cubic antiperovskite Na3OCl, vacancy on the oxygen sublattice, optimal growth conditions for forming the defect by r2SCAN with HSE06 band edges (remark: further charges may be stable) => energy of defect formation with the Fermi level at the gap centre 0.30 eV
ZrKCsS3 (C2/c, no. 15), barium at the potassium position by r2SCAN+rVV10 with HSE06 band edges (remark: further charges may be stable) => zero-phonon line for hole capture in charge state 0 2.30 eV, structural relaxation energy after a defect of charge 0 captures a hole 0.51 eV, average phonon energy for hole capture in charge state 0 31 meV, Huang–Rhys factor (lower bound) for hole capture in the 0 charge state 16.7, classical hole capture barrier from the configuration coordinate diagram (initial charge 0) 1.55 eV, E_em (radiative h⁺ capture, initial charge 0) 1.78 eV
Zn3HgTe4 (Pmn21, no. 31), mercury on the zinc site, 4b position, fractional coordinates 0.25, 0.34, 0.49, optimal growth conditions for forming the defect by r2SCAN+rVV10 with HSE06 band edges => energy of defect formation with the Fermi level at the gap centre 0.07 eV
BaCoSe2O6 (Pnma, no. 62), (100) surface plane, SeO2-terminated, with O beneath, from the bulk band edges by HSE06 hybrid DFT => EA 2.47 eV
AgPdCaGe2 (I-4m2, no. 119), (112) surface plane, Ge-terminated, with CaPdAg beneath by r2SCAN meta-GGA => directionally averaged tensile surface stress 0.9 N/m
chalcopyrite MgSiP2, (001) surface plane, terminated by half a layer of P, with MgSi beneath, from the bulk band edges by r2SCAN meta-GGA => IP 5.87 eV
SnPtSe4 (C2/m, no. 12), (100) surface plane, Se-terminated, with Se and PtSn beneath, from the bulk band edges by r2SCAN+rVV10 => IP 5.49 eV
ZnNiCaSi2 (I-4m2, no. 119), (112) surface plane, Si-terminated, with CaNiZn beneath by r2SCAN meta-GGA => work function φ 4.23 eV
BeZn3S4 (I-42m, no. 121), zinc on the sulfur site, optimal growth conditions for forming the defect by r2SCAN with HSE06 band edges => energy of defect formation with the Fermi level at the gap centre 3.19 eV
ZnO, tin at the zinc position paired with tin at the zinc position by r2SCAN meta-GGA (remark: Sn_Zn–Sn_Zn(+4) may not be converged) => lowest energy found relative to the nearest-neighbour configuration for defects 4.56 Å apart in charge state +4 -0.19 eV
Si, sulfur-vacancy complex by HSE06 hybrid DFT (remark: the host may rearrange around v_Si(-2)) => pairing energy (isolated defects minus complex) for n-type limit, E_F = E_c 2.43 eV
AlB2-type YbB2, (10-10) surface plane, terminated by half a layer of Yb, with B beneath by r2SCAN meta-GGA => local moment on the ytterbium atoms nearest the surface 0.21 μB
AlInAg2Se4 (I-4, no. 82) by r2SCAN+rVV10 => theoretical bandgap 1.03 eV
Al4SrO7 (C2/c, no. 15), vacancy on the aluminum sublattice, 8f site at (0.12, 0.44, 0.77) by r2SCAN with HSE06 band edges => unpaired-electron count n_unp at a net charge of +2 1, unpaired-electron count n_unp at a net charge of +1 0.00, unpaired-electron count n_unp at a net charge of 0 1, unpaired-electron count n_unp at a net charge of -1 2, unpaired-electron count n_unp at a net charge of -2 1, unpaired-electron count n_unp at a net charge of -3 0.00
Tl2SiS3 (P-1, no. 2), silicon on the sulfur site, Wyckoff 2i, x = 0.48, y = 0.75, z = 1.0, growth conditions giving the defect its lowest formation energy by r2SCAN+rVV10 with HSE06 band edges => energy of defect formation with the Fermi level at the gap centre 2.32 eV
Cu6Zn3Sn3Se4S8 (Cm), Sb on Sn's site, site 2a at 0.0 0 0.51, in the growth that favours it most by r2SCAN with HSE06 band edges => energy of defect formation with the Fermi level at the gap centre 0.85 eV
BaMo2P3O12 (R-3c, no. 167), (10-11) surface plane, O-terminated, with 2 O beneath and, on the other side, Mo-terminated, with O beneath by r2SCAN meta-GGA => average surface formation energy 1.14 J/m^2, half the trace of the mean surface stress tensor (tensile positive) -0.4 N/m
GaS (P-6m2), F on S's site, site 2i at 2/3 1/3 0.15 by r2SCAN+rVV10 with HSE06 band edges => unpaired-electron count n_unp at a net charge of +1 0.00, unpaired-electron count n_unp at a net charge of 0 1, unpaired-electron count n_unp at a net charge of -1 0.00
KHTeOF4 (P21, no. 4), (10-1) surface plane, terminated by half a layer of F, with half a layer of F and Te beneath by r2SCAN meta-GGA => occupied surface-state level above the bulk VBM 0.24 eV, directionally averaged tensile surface stress 0.1 N/m
hexagonal Sb2Te, dilute Cu solute by r2SCAN+rVV10 (remark: it replaces Sb; with a chemical potential of 0.0 eV for the replaced atom) => enthalpy of solution from the pure element 0.07 eV
rock-salt ScS (Fm-3m), (111) surface, ending in half a plane of S over Sc by r2SCAN meta-GGA => work function φ 4.61 eV
Tm(NO3)3 (P21/c), (100) surface, ending in O over O and N, from the bulk band edges by HSE06 hybrid DFT (remark: 4f levels left out) => EA 4.25 eV
PaGa2NaCl8 (P2/m, no. 10) by r2SCAN+rVV10 => exfoliation energy per unit area 7.0 meV/Å², E_exfoliation 43 meV atom⁻¹, E_exf (unrelaxed layer) 11.6 meV/Å², exfoliation energy from a more stable stacking 7.9 meV/Å²
monoclinic ZrO2, silicon at the zirconium position by HSE06 hybrid DFT => trap level E_t − E_v (2-/-) 4.88 eV, trap depth E_c − E_t (2-/-) 0.38 eV